Simulation summary

| crystal | symmetry | method | result |
|---|---|---|---|
| W2MoAl | P42/mmc | DFT-r2SCAN | avg. Bader charge (W) -0.67 e; avg. Bader charge (Mo) -0.20 e; avg. Bader charge (Al) 1.54 e |
| orthorhombic MgPtZn2 | Pmmn | DFT-r2SCAN | avg. Bader charge (Mg) 1.62 e; avg. Bader charge (Pt) -1.70 e; avg. Bader charge (Zn) 0.04 e |
| orthorhombic KFeBr3 | Pnma | r2SCAN+U+rVV10 | avg. Bader charge (K) 0.85 e; avg. Bader charge (Fe) 1.25 e; avg. Bader charge (Br) -0.70 e |
| tetragonal Ni12AlAs3 | P4/mmm | DFT-r2SCAN | avg. Bader charge (Ni) -0.13 e; avg. Bader charge (Al) 2.02 e; avg. Bader charge (As) -0.15 e |
| monoclinic Sr6Zn2N | P2_1/c | DFT-r2SCAN | avg. Bader charge (Sr) 1.13 e; avg. Bader charge (Zn) -2.37 e; avg. Bader charge (N) -2.07 e |
| tetragonal SrAu4ZnIn | I-4m2 | DFT-r2SCAN | avg. Bader charge (Sr) 1.45 e; avg. Bader charge (Au) -0.64 e; avg. Bader charge (Zn) 0.44 e; avg. Bader charge (In) 0.68 e |
| orthorhombic CePtIn4 | Cmcm | DFT-r2SCAN | avg. Bader charge (Ce) 1.40 e; avg. Bader charge (Pt) -1.48 e; avg. Bader charge (In) 0.02 e |
| tetragonal BaIn2As | P4mm | r2SCAN+rVV10 | avg. Bader charge (Ba) 1.26 e; avg. Bader charge (In) 0.01 e; avg. Bader charge (As) -1.27 e |